Computed values

amorphous In-Ga-Zn oxide (In:Ga:Zn = 1:3:2), Ga atom (bonded to 4 O at 1.81 to 1.91 Å), defect-free, quenched sample 3 | HSE06 on r²SCAN geometries (remark: such values missed their lab check; a learned potential made the glass) | ⁷¹Ga QCC (C_Q): 18.5 MHz
amorphous InGaZnO4, Ga atom (bonded to 4 O; 3.47 Å from the defect) at an O vacancy holding one H (charge +1; as H on metal; the missing O was bonded to 3 In and 1 Ga; nearest metals In at 2.2 Å, Ga at 2.3 Å, In at 2.3 Å, In at 2.7 Å and Ga at 3.6 Å) | DFT-r2SCAN (remark: such values missed their lab check; a learned potential made the glass) | ⁷¹Ga QCC (C_Q): 6.2 MHz | EFG asymmetry parameter η: 0.65
amorphous Ga2O3, Ga atom (bonded to 4 O; 3.64 Å from the defect) at an O vacancy holding two H (charge 0; as two H on metals; the missing O was bonded to 4 Ga; nearest metals Ga at 1.8 Å, Ga at 2.1 Å, Ga at 2.2 Å, Ga at 2.3 Å and Ga at 3.2 Å) | LAK on r²SCAN geometries (remark: such values missed their lab check; a learned potential made the glass) | ⁷¹Ga QCC (C_Q): -18.4 MHz
amorphous Ga-Zn mixed oxide with a molar Ga-to-Zn ratio of 1:2, Ga atom (bonded to 4 O; 3.61 Å from the defect) at an O vacancy holding one H (charge +1; as H on metal; the missing O was bonded to 2 Ga and 2 Zn; nearest metals Ga at 1.7 Å, Zn at 2.5 Å, Zn at 2.7 Å, Zn at 3.4 Å and Ga at 3.6 Å) | DFT-r2SCAN (remark: such values missed their lab check; a learned potential made the glass; includes a lasting rearrangement of the glass; the sign means little, as η is near 1) | ⁷¹Ga QCC (C_Q): -7.1 MHz | EFG asymmetry parameter η: 1
amorphous In-Ga mixed oxide with a molar In-to-Ga ratio of 1:1, Ga atom (bonded to 4 O; 3.56 Å from the defect) at interstitial H (charge -1; as a hydroxyl; nearest metals In at 2.7 Å, In at 2.7 Å, Ga at 2.9 Å, In at 3.0 Å and In at 3.0 Å) | LAK on r²SCAN geometries (remark: such values missed their lab check; a learned potential made the glass; metals trap two of the electrons, and in HSE06 such forms are almost never as stable as charge +1) | ⁷¹Ga QCC (C_Q): -15.4 MHz
amorphous In-Ga mixed oxide with a molar In-to-Ga ratio of 3:1, Ga atom (bonded to 5 O; 3.97 Å from the defect) at an O vacancy (charge +2; the missing O was bonded to 1 In and 2 Ga; nearest metals Ga at 2.0 Å, Ga at 2.1 Å, In at 2.2 Å, Ga at 3.2 Å and In at 3.2 Å) | DFT-r2SCAN (remark: such values missed their lab check; a learned potential made the glass) | ⁷¹Ga QCC (C_Q): -7.9 MHz | EFG asymmetry parameter η: 0.57
a-InGaZnO (In:Ga:Zn = 1:3:6), Ga atom (bonded to 4 O at 1.83 to 1.92 Å) (the lower in coupling of 2 such), defect-free, quenched sample 1 | DFT-r2SCAN (remark: such values missed their lab check; a learned potential made the glass) | ⁷¹Ga QCC (C_Q): 12.9 MHz | EFG asymmetry parameter η: 0.54
a-InGaZnO (In:Ga:Zn = 1:1:4), Ga atom (with a share of the trapped electrons; neighbours O at 1.84, 1.86 and 1.90 Å; nearest metal Zn at 2.51 Å; 1.63 Å from the defect) at an O vacancy (charge 0; the missing O was bonded to 1 Ga and 2 Zn; nearest metals Zn at 1.5 Å, Ga at 1.6 Å, Zn at 1.8 Å, Zn at 3.4 Å and In at 3.6 Å) | DFT-r2SCAN (remark: such values missed their lab check; a learned potential made the glass) | ⁷¹Ga QCC (C_Q): 14.4 MHz | EFG asymmetry parameter η: 0.86
a-InGaZnO (In:Ga:Zn = 3:1:2), Ga atom (bonded to 5 O; 2.38 Å from the defect) at interstitial H (charge -1; as a hydroxyl; nearest metals Zn at 2.3 Å, Ga at 2.4 Å, Zn at 2.7 Å, In at 2.8 Å and Ga at 2.8 Å) | HSE06 on r²SCAN geometries (remark: such values missed their lab check; a learned potential made the glass; it may ionize in a larger cell; metals trap two of the electrons, and in HSE06 such forms are almost never as stable as charge +1; includes a lasting rearrangement of the glass) | ⁷¹Ga QCC (C_Q): -20.2 MHz